Calculated properties

* Q³ α-cristobalite SiO<sub>2</sub>(101) surface (4.9 SiOH nm⁻²), band of the Si-O stretch of O bonded to Ga and Si (mixed with the Ga-O stretch of O bonded to Ga and Si; one mode per cell) at the reacting site after the step Ga-O-H* + HfCl4 → Ga-O-HfCl3* + HCl (earlier: GaMe3 binds at O-H and loses Me as CH4, then H2O replaces the grafted group's Me with OH, releasing CH4 (twice)), 1.6 nm² cell: rev-vdW-DF2 (remark: such values missed their lab check in r2SCAN+rVV10; the product may have lower forms) ω<sub>harm</sub> 1055 1/cm
* O_i near the a-Al<sub>2</sub>O<sub>3</sub>/bixbyite In<sub>2</sub>O<sub>3</sub>(001) interface, 5.0 Å into the amorphous Al2O3 from interface 1, bonded to 2 Al + 1 O at charge 0, bonded to 3 Al at charge -2: HSE06 hybrid DFT (remark: one site in one model; its depth differs with its charge; this method missed its lab check) effective correlation energy U_eff at charge state -1 -0.88 eV
* the reaction Ni(tmeda)Cl2(g) + 5 SiH2Cl2(g) → NiSi(s) + tmeda(g) + 4 SiHCl3(g) + 3 H2(g), tmeda: tetramethylethylenediamine: CCSD(T) with measured sublimation enthalpies and rev-vdW-DF2's formation energy of the solid Δ<sub>r</sub>H(298 K) -1.54 eV
* Zn on the Ni site at the Σ3 (111)[1-10] symmetric tilt grain boundary of CsCl-type NiAl, 7.04 solute atoms per nm²: LAK + Landauer transport (remark: the same calculation in r2SCAN missed its lab check on pure metals' clean boundaries; may not be converged) increase in resistance-area product over the clean boundary 0.269 fΩ m², RA product 0.986 fΩ m², mean electron reflectivity 51.5 %, area-normalized Landauer conductance 0.5218 ×10¹⁵ S/m²
* AlAs<sub>8</sub>Ga<sub>7</sub> (space group #216), Ti at the Ga position, an ordered alloy, on the 24g site with 4 As neighbours at a mean 2.46 Å: r2SCAN with HSE06 band edges (remark: this method missed its lab check on levels) ZPL (e⁻ capture at q = +1) 0.89 eV
* C on Si's site near the interface of nitrided SiO2 on the polar faces of 4H-SiC, 3.9 Å into the 4H-SiC from interface 2, the C face, (000-1), of 4H-SiC against nitrided SiO2, at a site bonded to 4 C: HISS (remark: one site in one model; a metastable level in HSE06; the same calculation in HSE06 missed its lab check) (-1/-2) charge transition level above the VBM of 4H-SiC 3.45 eV
* zircon (O<sub>4</sub>SiZr), Be at the Zr position: HSE06 hybrid DFT shortest Be–O bond length, q = -2 1.56 angstrom, off-center displacement of Be (charge state -2) 1.14 angstrom
* O vacancy whose neighbors include 2 N in place of 2 O, near the interface of a-SiO<sub>2</sub> on a-InGaZnO<sub>4</sub>, 3.3 Å into the amorphous InGaZnO4 from interface 1: HSE06 hybrid DFT (remark: one site in one model; a metastable level; the glass itself may hold the carrier; includes a wider rearrangement of the stack; an unsure charge correction; this method missed its lab check) thermodynamic charge-state transition energy (+5/+4) measured from the valence band top of amorphous InGaZnO<sub>4</sub> 2.41 eV, thermodynamic charge-state transition energy (+4/+3) measured from the valence band top of amorphous InGaZnO<sub>4</sub> 2.06 eV
* beta-Ga<sub>2</sub>O<sub>3</sub> (space group #12), Si-C pair (Si<sub>Ga</sub>–C<sub>O</sub>), charge 0, at a 3-fold site of O and a 4-fold site of Ga, C1 symmetry, atom: the defect's C, with 1 Si and 2 Ga as neighbours: r2SCAN meta-GGA Einstein wavenumber ν̃_E in the stiffest direction with the remaining atoms held fixed 898 1/cm, middle principal Einstein frequency of the atom with the rest of the lattice held fixed 796 1/cm, lowest vibrational wavenumber from the single-atom partial Hessian (all other atoms frozen) 395 1/cm
* C (space group #227), S-N pair (S<sub>C</sub>–N<sub>C</sub>), charge +2, spin 1/2, about C3v symmetry, nucleus: C with 3 C at 1.52 to 1.53 Å and 1 S at 1.68 Å, 2.95 Å from the atom with the most spin, mean of 3 alike: r2SCAN on HSE06 geometries spin-up minus spin-down electron count in the atom's Voronoi cell 0.001 electrons
* amorphous In-Ga-Zn oxide (In:Ga:Zn = 3:2:1), O atom (bonded to 3 In and 1 Zn at 2.11 to 2.22 Å), defect-free, quenched sample 6: r2SCAN meta-GGA (remark: such values missed their lab check; a learned potential made the glass; the sign means little, as η is near 1) ¹⁷O quadrupole coupling constant (C_Q) -3.39 MHz, EFG asymmetry parameter η 0.90
* HfZrO4 (space group Pc), La on Zr's site next to a vacancy of O, on the O site with 1 Hf + 2 Zr neighbours at a mean 2.11 Å, net spin 0 μB at charge -1 and 1 μB at charge -2: DD-r2SCAN (remark: one charge is never the lowest (negative U); such values missed their lab check) vertical excitation energy from the defect level to the CBM, initial charge state -2 1.59 eV